DFT results

We ran r2SCAN+SOC on a neutral vacancy on the calcium sublattice (VCa) (8-fold site) in Ag₂Ca₃Mg (P4/mmm) (24-atom supercell, elemental reference states) (remark: doubtful: it includes the strain energy of another functional's geometry) and found that its defect formation energy is 1.41 eV. We ran r²SCAN on Al₆PSb₅ (Pmm2) and found that its cell parameter a is 4.287 angstrom, its b lattice parameter is 12.89 angstrom, its unit-cell parameter c is 6.042 angstrom, its calculated density is 3.986 g/cm3, its mean NN distance is 2.575 angstrom and its Al–neighbour distance averaged over the 4 closest atoms is 2.627 angstrom. When Mg2SbAsSe6 (R3) is calculated with DFT-LDA (remark: doubtful), the direction-averaged hole mass m_h (harmonic mean) is 0.407 m_0. We ran HSE on an alpha-quartz GeO₂(101̄1) slab (P3₁21) (film thickness 3.4 Å) and found that its mean NN distance is 1.851 angstrom, its distance between the top and bottom atomic planes of the slab is 1.244 angstrom and its minimum nearest-neighbour distance is 1.851 angstrom. We ran MACE-MPA-0 (machine-learned potential) on FeNi₆ (R3̄) (remark: without LO-TO splitting) and found that its highest-frequency Γ mode without LO–TO splitting is 248 1/cm. We ran HSE on a GaNiV(112̄0) slab (P6̄m2) (film thickness 6.1 Å) and found that its computed electronic band gap is 0.00 eV. When Mo2Co3Rh3 (Pm) is calculated with MACE-MPA-0 (machine-learned potential), the compression modulus is 262 GPa. When As₂Ba₉BiO₃ (P3̄m1) is calculated with GGA-PBEsol (remark: doubtful: the cell and its end members may not have kept one structure), the energy relative to the composition-weighted average of Ba₃BiO and Ba₃AsO in their Pm3̄m forms is 3.713 meV per atom. When the (110) surface of La2Ni (C2/m) (14.0 Å film) is calculated with GGA-PBEsol, the DOS near E_F (about ±0.2 eV) is 1.293 states/eV per atom. When a substitutional indium impurity at the gallium site (InGa) (site 2 of 5) in ordered Ga₀.₆₂₅Al₀.₃₇₅N (Pm) (In doping level: 20%) is calculated with optB88-vdW, the computed max. energy gap near E_F is 1.871 eV and the computed gap between the highest occupied and lowest unoccupied levels is 1.871 eV. We ran GGA-PBEsol on an Au₃CoNi₂Sn₆(100) slab (C2/m) (film thickness 19.0 Å) and found that its work function Φ is 4.64 eV. When a MnN₂Ni(110) slab (I4̄2d) (film thickness 7.5 Å) is calculated with HSE (remark: doubtful: it includes the strain energy of another functional's geometry), the E_surf is 1.13 J m⁻². We ran HISS+SOC on a (110) thin film of AuBi (~10 Å thick) and found that its computed electronic band gap is 0.00 eV. We ran r²SCAN on an InNiO₃(112̄0) slab (R3c) (film thickness 5.2 Å) and found that its max. atomic spin moment m_s is 0.899 Bohr magnetons. We ran r²SCAN on the (100) surface of Mn3Fe4 (C2/m) (8.0 Å film) (remark: doubtful) and found that its E_surf is 1.95 J m⁻². When a neutral Li vacancy in Rb2LiAlH6 (P-3m1) (60-atom cell) is calculated with r²SCAN, the average displacement of first-nearest-neighbor atoms away from the defect site is 0.129 angstrom and the maximum host-atom displacement Δr_max is 0.131 angstrom. When a substitutional cobalt impurity at the platinum site (CoPt) in Nb₂PtSi₂ (C2/m) (sublattice concentration 1/6) is calculated with GAM, the DOS near E_F (about ±0.4 eV) is 0.433 states/eV per atom. When a CaLa₂Ni₂(110) slab (Cmmm) (film thickness 12.1 Å) is calculated with GGA-PBEsol, the work function Φ is 2.70 eV. We ran HSE on C₄CaO₄ (I4₁/amd) and found that its computed electronic band gap is 5.54 eV. When a neutral Sc vacancy in a sheet of ScInS3 (20-atom cell) is calculated with HSE (remark: doubtful: the cell, or its vacuum, may be too small for this result), the average displacement of first-nearest-neighbor atoms away from the defect site is 0.335 angstrom and the maximum host-atom displacement Δr_max is 1.110 angstrom. We ran r2SCAN+D3(BJ) on a neutral vacancy on the sulfur sublattice (VS) (site 6 of 8) in MoS₈WZr₂ (Pm) (24 atoms/cell) and found that its DOS near E_F (about ±0.4 eV) is 0.433 states/eV per atom. When GaHf₄N₂Sn (P6̄m2) is calculated with HSE12s, the DOS near E_F (about ±0.2 eV) is 0.330 states/eV per atom. We ran HSE on a CaFHO(100) slab (Pmn2₁) (film thickness 5.3 Å) and found that its computed electronic band gap is 5.09 eV. When PtSbTe (P2₁3) is calculated with GGA-PBEsol, the atomic volume is 23.4 Å³ per atom. When a CaLiSb(001) slab (Pnma) (film thickness 8.2 Å) is calculated with WC, the E_surf is 0.86 J m⁻². When a neutral Te-on-I antisite in Rb2TeBr4I2 (I4/m) (36-atom cell) is calculated with DFT-LDA, the net spin magnetization integrated over the cell is 1 Bohr magnetons and the max. atomic spin moment m_s is 0.841 Bohr magnetons. When a Hf₂Mg₃(112̄0) slab (R3̄m) (film thickness 6.3 Å) is calculated with HSE, the computed electronic band gap is 0.00 eV. When a neutral vacancy on the zinc sublattice (VZn) in Cd₂HgSe₄Zn (P4̄m2) (32-atom supercell, elemental reference states) is calculated with PET-OMAD-S+D3(BJ) (machine-learned potential), the defect formation energy is 2.99 eV. When P₂S₆V (R3) is calculated with PET-OMat-S+D3(BJ) (machine-learned potential), the G_VRH is 19.52 GPa, the modulus of elasticity (Hill average) is 44.92 GPa, the C11 is 76.82 GPa, the C12 is 17.33 GPa, the C13 is 0.91 GPa and the C33 is 28.84 GPa. We ran HSE on a neutral vacancy on the phosphorus sublattice (VP) in PS₄Sc₄ (I4/m) (36 atoms/cell) and found that its DOS near E_F (about ±0.4 eV) is 0.351 states/eV per atom. When a Pd₃Ta₂(110) slab (I4/mmm) (film thickness 4.0 Å) is calculated with HSE, the computed electronic band gap is 0.00 eV. When a substitutional lead impurity at the indium site (PbIn) in ordered In₀.₂₅Al₀.₇₅P (P4̄m2) (sublattice concentration 1/4) is calculated with DFT-LDA (remark: doubtful: it includes the strain energy of another functional's geometry), the substitution energy is 1.60 eV.